Simulation summary

perovskite SrZrO3 with 1 In for Zr and 1 Ta for Zr in 8 formula units, lowest arrangement found, stress-free, space group P-1, pseudocubic axes a ≤ b ≤ c | PBEsol (remark: the same calculation in PBEsol on the r2SCAN+rVV10 structure missed its lab check) | electronic contribution to the permittivity along a 4.62 | optical dielectric constant along the b axis 4.65 | optical-frequency dielectric constant for E ∥ c 4.66
α-quartz SiO2 [P3221], Zr on Si's site next to interstitial Cu, charge +2, spin 1/2, about C1 symmetry, nucleus: O with 1 Si at 1.65 Å, 1 Zr at 2.03 Å and 1 Cu at 2.05 Å, 2.05 Å from the atom with the most spin | r²SCAN on HSE06 geometries (remark: in a test radical the isotropic part was over 25% off the all-electron value) | isotropic hyperfine parameter a for ¹⁷O -41.8 MHz | A_dip(¹⁷O) (A∥ = A_iso + 2A_dip) -13.7 MHz
Ge(110), with one H on each top Ge atom, etch step (*Ge)(*GeH)2GeH → the surface without it + GeH2(g) (GeH2 leaving, with its neighbour's H), 1.36 nm² cell | r²SCAN+rVV10 (remark: the saddle covers only part of the step) | dipole change Δμ per cell along the outward surface normal (TS minus starting surface) 0.03 e Å | net charge on the reacting H atom at the transition state from Hirshfeld population analysis -0.10 e
indium zinc oxide (amorphous, 1 In per 2 Zn), O atom (of a hydroxyl; neighbours Zn at 2.01 Å (which has 3 O), In at 2.12 Å (5 O), In at 2.62 Å (7 O); H at 0.993 Å; 0.99 Å from the defect) at an O vacancy holding two H (charge +2; as one H on metal and a hydroxyl; the missing O was bonded to 1 In and 3 Zn; nearest metals Zn at 1.9 Å, Zn at 2.0 Å, In at 2.2 Å, Zn at 2.2 Å and Zn at 2.8 Å) | HSE06 on r²SCAN geometries (remark: such values missed their lab check; a learned potential made the glass; the sign means little, as η is near 1) | ¹⁷O quadrupolar coupling constant C_Q 4.81 MHz | asymmetry ηQ of the quadrupole coupling tensor 0.89
adsorbate-free Rh(111), band of the bend of CH bonded to two C and Ru (the 6th highest in wavenumber of 6 such; 3 modes per cell) at the reacting site after the step RuCp2 → Ru(C5H5)* + C5H5*, A_cell = 1.0 nm² | r²SCAN+rVV10 (remark: such values missed their lab check in r2SCAN+rVV10; the product may have lower forms) | min. harmonic freq. in the band 785 cm-1 | highest harmonic frequency in the band 808 cm-1
surface reaction Ti(CH3)Cl3* + SiH3* → Ti(CH3)Cl2* + SiH3Cl* on the mixed Si/Ti-terminated C54-TiSi2(131) surface (axes a < b < c) | harmonic transition-state theory on optB88-vdW//rev-vdW-DF2 (remark: the same calculation in rev-vdW-DF2 missed its lab check on barriers; the barrier may be too low, as DFT didn't follow the whole path) | log₁₀(k1/s⁻¹), forward step, per site with θ = 1 for each adsorbed reactant, T = 200 °C -2.7 | log₁₀(k1/s⁻¹), forward step, per site with θ = 1 for each adsorbed reactant, T = 300 °C 0.1 | log₁₀(k1/s⁻¹), forward step, per site with θ = 1 for each adsorbed reactant, T = 400 °C 2.1 | lg(k_rev/s⁻¹) at 300 °C, site-normalised, unit coverages 0.0
gallium zinc oxide (amorphous, 5 Ga per 1 Zn), hydroxyl's O at interstitial H (charge +1) | r²SCAN with a full core hole (remark: such values missed their lab check; a learned potential made the glass; some sites include a lasting rearrangement of the glass) | 1σ width of the distribution of O K-edge absorption centroid shifts over 33 sites 0.28 eV | ΔE_centroid(O K-edge), defect minus pristine at the same atom, mean of 24 sites bonded to 2 Ga 1.06 eV | 3-site average of the K-edge NEXAFS centroid shift for O bonded to 2 Ga and 1 Zn, with respect to the same atom in the defect-free cell 0.57 eV | 4-site average of the K-edge NEXAFS centroid shift for O bonded to 1 Ga and 1 Zn, with respect to the same atom in the defect-free cell 0.81 eV
indium zinc oxide (amorphous, 2 In per 1 Zn), O atom (bonded to 3 In; to 4 In without the defect; 2.30 Å from the defect) at an O vacancy (charge +2; the missing O was bonded to 3 In; nearest metals In at 2.1 Å, In at 2.5 Å, In at 2.8 Å, Zn at 3.0 Å and Zn at 3.3 Å) | HSE06 on r²SCAN geometries (remark: such values missed their lab check; a learned potential made the glass; includes a lasting rearrangement of the glass) | ¹⁷O quadrupolar coupling constant C_Q 3.82 MHz